Computed values

[r2SCAN+rVV10] Si(100)(2×1) with two H atoms per dimer (one on each Si), etch step (*Si)2(*SiH)SnH + H2O2(g) → (*Si)(*SiH)SnH(OH) + *Si(OH) (H2O2 breaking the Sn-Si back bond; Sn in place of the reacting Si atom), 1.18 nm² surface cell (remark: not checked against measurements): pre-reaction adsorption energy (negative = favorable) = -0.33 eV, energy of reaction (infinitely separated reactants to product) = -3.86 eV